trigonal In<sub>2</sub>CuCo<sub>3</sub> [P3m1] / SevenNet-0 (machine-learned potential) / formation enthalpy 0.3 eV per atom